[PBE] InAlAsSb (space group R3m), lattice parameters set to InGaAsSb values (remark: doubtful): Hill shear modulus = 25.49 GPa, aggregate Young's modulus Y (VRH) = 65.10 GPa, second-order elastic constant C11 = 87.29 GPa, second-order elastic constant C12 = 33.40 GPa, second-order elastic constant C13 = 25.18 GPa, second-order elastic constant C33 = 95.39 GPa
[PBEsol] PbSiGe2 (space group P3m1), under biaxial strain of +3% in the (0001) plane: strain perpendicular to the (0001) plane = -1.486 %
[WC] ordered Ga0.5Al0.5N (space group C2/m) (remark: doubtful: it includes the strain energy of another functional's geometry): formation energy per atom = -0.80 eV/atom
[PBE] Ca5V2Bi6 (space group Pbam): formation energy per atom = -0.40 eV/atom